Compound; Space group; System; Theory; Remark; Result
Ca₂RhPt₃; R3̄m; neutral O interstitial, vs. pure elements, 24 atoms/cell; SOGGA; doubtful: it includes the strain energy of another functional's geometry; E_form -0.81 eV
LaSeO3F; P21/m; (010) surface, 7.4 Å film; HSE06 hybrid DFT; doubtful: the cells may differ in a second way, such as a distortion that only some of them made, so their differences needn't come from the stated change; ionization potential (IP) 7.37 eV
TaPt8; I4/mmm; (110) surface, 17.7 Å film; HSE06 hybrid DFT; doubtful: it includes the strain energy of another functional's geometry; surface formation energy 1.86 J m-2
MgZnS₂; P3m1; -; DFT (PBEsol); -; static dielectric constant ε0 8.0
ScAlNb₂O₈; Cm; substitutional N impurity at the O site (site 5 of 8), 1 out of 32; HSE06 hybrid DFT; -; "lattice parameter a 12.46 Å; b-axis lattice constant 3.832 Å; c lattice constant 6.700 Å; average nearest-neighbor distance at the 2-coordinate dopant site 1.976 Å; relative change in volume per atom 0.546 %"
Ir₂AuZn₃; Cmmm; neutral vacancy on the Ir sublattice, vs. pure elements, 24 atoms/cell; HSE06 hybrid DFT; doubtful: it includes the strain energy of another functional's geometry; E_form 0.85 eV
Ti₂Pt₂SSe₇; P3m1; substitutional Cl impurity at the Se site (site 6 of 7), 1 out of 21; r2SCAN+SOC; -; mean density of states in a window of roughly ±0.4 eV centred on EF 0.354 states/eV per atom
A15 V3Ir; Pm-3n; -; r2SCAN+rVV10; -; mean density of states in a window of roughly ±0.4 eV centred on EF 0.719 states/eV per atom